{"compound": "Mg2Pd", "space_group": "No. 225", "method": "EAM (force field)", "volume [Å³/atom]": 23.9}